First-principles data

r²SCAN+rVV10 predicts that MeNH2 adsorbed on hydroxylated monoclinic ZrO2(-111), with 4.5 bridging OH per nm² (adsorbed without dissociation, 0.75/nm²) (remark: a bond of the surface opens) has a shortest adsorbate–surface N–Zr distance of 2.37 Å, a smallest H-acceptor separation among adsorbate-donated N-H···O hydrogen bonds of 1.87 Å, a largest change in d(N–H) from the free to the adsorbed molecule of 0.020 Å, a largest change in d(C–H) from the free to the adsorbed molecule of -0.010 Å and a largest change in d(C–N) from the free to the adsorbed molecule of 0.008 Å.